Computed values

K2LiGaAs2 [No. 64]
functional: PBEsol+D3(BJ)
theoretical E_g (direct): 0.813 eV

Pb3SnSe4 [No. 12], (010)-oriented surface, 10.7-Å-thick slab
functional: DFT-r2SCAN
remark: doubtful: the gap is so narrow that the bands may be crossed or inverted
theoretical E_g (direct): 0.042 eV

CuCoS2, (11-20) film, about 12 Å thick (on the ordered crystal's own axes)
functional: DFT-r2SCAN
theoretical E_g (direct): 0.487 eV

Mg2Al2Se5 [No. 164], 2D sheet, layer count 1
functional: DFT-PBEsol
theoretical E_g (direct): 1.388 eV